Simulation summary

compound	symmetry	theory	bulk modulus [GPa]
Hf3NbO8	P2/m	PET-OMat-S (machine-learned potential)	207
InGa2Al3P6	P31m	GGA-PBE	77
MoVSi	F-43m	MACE-MPA-0 (machine-learned potential)	141
Zn2STe	P3m1	GGA-PBEsol	60